DFT-HSE06 predicts that Pd2Au5Zn (space group Pbam) has an average DOS within approximately ±0.4 eV of the Fermi level of 0.216 states/eV per atom. DFT-r2SCAN gives Ba2Au2SnAs (space group P-6m2) a unit-cell parameter a of 4.641 Å, a c-axis lattice parameter of 9.623 Å, a mass density of 7.976 g cm⁻³, an average nearest-neighbor distance of 2.954 Å and a shortest interatomic distance of 2.679 Å. DFT-r2SCAN gives Ru substituting for Sb in permingeatite (Cu3SbSe4) (1 in every 4 substituted) a unit-cell parameter a of 5.601 Å, a c-axis lattice parameter of 11.25 Å, a mean dopant-site bond length (CN = 4) of 2.363 Å and a volume change per atom of -2.563 %. DFT-r2SCAN gives Cu2ZnSnSe3Te (space group Cm) a unit-cell parameter a of 8.234 Å, a unit-cell parameter b of 8.172 Å, a c-axis lattice parameter of 7.113 Å, a mass density of 5.738 g cm⁻³, an average nearest-neighbor distance of 2.462 Å and a mean interatomic distance between zinc and its 4 nearest neighbouring atoms of 2.523 Å. DFT-r2SCAN gives a two-dimensional crystal of monoclinic Sn2InSbTe5 (space group #4) (2-layer stack) a calculated band gap of 0.99 eV. DFT-HSE06 predicts that the (110) surface of LaPd2GeSb (space group P4/nmm) (4.5 Å film) has a calculated band gap of 0.00 eV. DFT-r2SCAN predicts that Ta substituting for Ti in L12 TiAl3 (space group #221) (1 in every 8 substituted) has an average DOS within approximately ±0.4 eV of the Fermi level of 0.521 states/eV per atom. DFT-r2SCAN gives a neutral Al-on-Zn antisite in orthorhombic Ca5Zn2Al (space group #69) (32-atom host supercell) an average DOS within approximately ±0.4 eV of the Fermi level of 0.774 states/eV per atom.